We ran HSE06 hybrid DFT on the (Ni$_{i}$–S$_{Si}$) defect complex in diamond cubic Si in Fd$\bar{3}$m (remark: S_Si–Ni_i(-1) has rearranged away from the named sites) and found that its binding energy of the complex (energy released on pairing) for Fermi level at the conduction band minimum is 0.72 eV.

We ran HSE06 hybrid DFT on the (V$_{O}$–Cl$_{O}$) defect complex in wurtzite ZnO and found that its binding energy of the complex (energy released on pairing) for Fermi level at the valence band maximum is -0.78 eV, its binding energy of the complex (energy released on pairing) for Fermi level in the middle of the gap is -0.63 eV, its binding energy of the complex (energy released on pairing) for Fermi level at the conduction band minimum is 0.10 eV and its binding energy of the complex (energy released on pairing) for neutral defects is 0.10 eV.

When the (P$_{Si}$–Mg$_{Si}$) defect complex in α-quartz SiO$_{2}$ is calculated with HSE06 hybrid DFT (remark: the host may rearrange around Mg_Si–P_Si(+2); the host may rearrange around Mg_Si(+1); a lower state of Mg_Si(+1) may be missing), the binding energy of the complex (energy released on pairing) for Fermi level at the valence band maximum is 0.50 eV.

We ran HSE06 hybrid DFT on Ta on W's site next to a vacancy of W in 2H-WS2 in P63/mmc and found that its binding energy of the complex (energy released on pairing) for Fermi level at the valence band maximum is 0.30 eV, its binding energy of the complex (energy released on pairing) for Fermi level in the middle of the gap is -0.14 eV and its binding energy of the complex (energy released on pairing) for neutral defects is 0.30 eV.

When the (H$_{i}$–Ta$_{Hf}$) defect complex in polar orthorhombic HfO$_{2}$ in Pca2$_{1}$ is calculated with HSE06 hybrid DFT (remark: some electrons of Ta_Hf–H_i(-6) may be the host's own; Ta_Hf–H_i(-6) may not be converged; some electrons of Ta_Hf(-5) may be the host's own; Ta_Hf(-5) may not be converged), the binding energy of the complex (energy released on pairing) for Ta$_{Hf}^{5-}$ + H$_{i}^{-}$ -> (Ta$_{Hf}$-H$_{i}$)$^{6-}$ is 0.08 eV.

We ran HSE06 hybrid DFT on the (V$_{O}$–Y$_{Ge}$) defect complex in α-quartz GeO$_{2}$ in P3$_{1}$21 (remark: Y_Ge can rearrange into a lower defect) and found that its binding energy of the complex (energy released on pairing) for Y$_{Ge}^{-}$ + V$_{O}^{2+}$ -> (Y$_{Ge}$-V$_{O}$)$^{+}$ is 2.68 eV.

We ran PBE0 on the (Y$_{Hf}$–Al$_{Si}$) defect complex in hafnon (HfSiO$_{4}$) and found that its binding energy of the complex (energy released on pairing) for Al$_{Si}^{0}$ + Y$_{Hf}^{-}$ -> (Al$_{Si}$-Y$_{Hf}$)$^{-}$ is 0.13 eV and its binding energy of the complex (energy released on pairing) for Al$_{Si}^{-}$ + Y$_{Hf}^{-}$ -> (Al$_{Si}$-Y$_{Hf}$)$^{2-}$ is -0.46 eV.

We ran HSE06 hybrid DFT on the (H$_{i}$–V$_{Al}$) defect complex in wurtzite AlN in P6$_{3}$mc (remark: v_Al can rearrange into a lower defect) and found that its binding energy of the complex (energy released on pairing) for Fermi level at the valence band maximum is 1.53 eV, its binding energy of the complex (energy released on pairing) for Fermi level in the middle of the gap is 4.55 eV, its binding energy of the complex (energy released on pairing) for Fermi level at the conduction band minimum is -0.13 eV and its binding energy of the complex (energy released on pairing) for neutral defects is 5.58 eV.

We ran HSE06 hybrid DFT on the (Y$_{Zr}$–Cl$_{O}$) defect complex in m-ZrO$_{2}$ (remark: the host may rearrange around Cl_O–Y_Zr(+2); the host may rearrange around Cl_O(+3)) and found that its binding energy of the complex (energy released on pairing) for Cl$_{O}^{3+}$ + Y$_{Zr}^{-}$ -> (Cl$_{O}$-Y$_{Zr}$)$^{2+}$ is 0.85 eV.

When the (Sn$_{Ga}$–Ge$_{Ga}$) defect complex in alpha-GaN is calculated with HSE06 hybrid DFT, the binding energy of the complex (energy released on pairing) for Fermi level at the valence band maximum is -0.46 eV, the binding energy of the complex (energy released on pairing) for Fermi level in the middle of the gap is -0.46 eV, the binding energy of the complex (energy released on pairing) for Fermi level at the conduction band minimum is -0.46 eV and the binding energy of the complex (energy released on pairing) for neutral defects is -0.46 eV.

When N on O's site next to Si on Al's site in θ-Al2O3 in C2/m is calculated with r2SCAN meta-GGA, the binding energy of the complex (energy released on pairing) for N$_{O}^{+}$ + Si$_{Al}^{+}$ -> (N$_{O}$-Si$_{Al}$)$^{2+}$ is -0.51 eV, the binding energy of the complex (energy released on pairing) for N$_{O}^{0}$ + Si$_{Al}^{+}$ -> (N$_{O}$-Si$_{Al}$)$^{+}$ is 0.34 eV and the binding energy of the complex (energy released on pairing) for N$_{O}^{-}$ + Si$_{Al}^{+}$ -> (N$_{O}$-Si$_{Al}$)$^{0}$ is 1.33 eV.

We ran HSE06 hybrid DFT on the (Al$_{Zn}$–Ag$_{Zn}$) defect complex in zinc blende ZnS in F$\bar{4}$3m and found that its binding energy of the complex (energy released on pairing) for Fermi level at the valence band maximum is 0.12 eV, its binding energy of the complex (energy released on pairing) for Fermi level in the middle of the gap is 0.50 eV, its binding energy of the complex (energy released on pairing) for Fermi level at the conduction band minimum is 0.50 eV and its binding energy of the complex (energy released on pairing) for neutral defects is 3.28 eV.